{"compound": "bare W(110)", "system": "reaction C3H9Si* + H2O → C3H10OSi + H* at a full inhibitor layer of chlorotrimethylsilane (bound by SiMe3Cl → SiC3H9* + Cl*; 2.0 per nm²), 1.48 nm² cell", "method": "r2SCAN+rVV10", "remark": "this method missed its lab check on layers' densities and losses; a higher saddle may lie on the way", "transition-state energy (relative to the separated reactants) [eV]": 0.06, "largest barrier from a minimum on the path itself [eV]": 1.76}
{"compound": "the gas-phase dissociation LaMeCl2⁺ → LaCl2⁺ + CH3", "method": "ωB97M-V//ωB97X-D3(BJ)", "remark": "not checked against measurements", "dissociation energy at 0 K [eV]": 0.57}
{"compound": "CH₃C(O)CHCCH* on Mo(321)", "method": "r2SCAN+rVV10//rev-vdW-DF2", "remark": "the same calculation in rev-vdW-DF2 missed its lab check", "formation energy (against CH4(g), H2O(g) and H2(g)) [eV]": 2.91}
{"compound": "CH₂CHCH/t-WSi₂(112) (Si-terminated)", "method": "r2SCAN+rVV10//rev-vdW-DF2", "remark": "the same calculation in rev-vdW-DF2 missed its lab check", "formation energy (against CH4(g) and H2(g)) [eV]": 2.47}
{"compound": "diamond-cubic Ge", "system": "Clᵢ center", "method": "HSE06 + a hydrogenic model with r2SCAN's band mass", "remark": "an unsure finite-size correction; a lower state may be missing; spin-orbit coupling matters here, and is left out; too shallow, from the light mass at Γ; this method missed its lab check", "transition level above valence band (+1/0) [eV]": 0.76, "transition level below conduction band (+1/0) [eV]": 0.00}
{"compound": "surface reaction cyclo[CH(SiH₂)CHCHCHCH](ads) → Cp(ads) + SiH₂(ads) on Si-terminated C49-TiSi₂(021) (a < c < b setting)", "method": "harmonic transition-state theory on rev-vdW-DF2", "remark": "this method missed its lab check on barriers", "log10 of the forward rate constant in s⁻¹ (200 °C)": 7.8, "log10 of the forward rate constant in s⁻¹ (300 °C)": 9.1, "log10 of the forward rate constant in s⁻¹ (400 °C)": 10.0, "log10 of the backward rate constant in s⁻¹ (300 °C, per site at unit coverages)": 8.0}
{"compound": "IrAl", "space_group": "#221", "system": "freestanding 1.47-nm-diameter nanowire oriented along the [100] direction, 38-atom Al₁₉Ir₁₉ repeat unit", "method": "r2SCAN", "density of states at the Fermi level [states/(eV atom)]": 0.362}
{"compound": "Si(100)-(2×1) slab fully H-capped at the dimers, one H per dimer atom", "system": "etch step (*Si)2Si(OH)2 + H2O(g) + NH3(g) → (*Si)Si(OH)3 + *SiH + NH3(g) (H2O breaking the Si-Si back bond, with NH3 as the proton's relay; once the site has reacted with 1 H2O), 1.18 nm² slab cell", "method": "rev-vdW-DF2//r2SCAN+rVV10", "remark": "r2SCAN+rVV10 missed its lab check on barriers; a higher saddle may lie on the way; the saddle covers only part of the step", "activation barrier (from the adsorbed state) [eV]": 1.03, "transition-state energy (relative to the separated reactants) [eV]": 0.02, "reverse barrier (from the adsorbed products) [eV]": 1.23}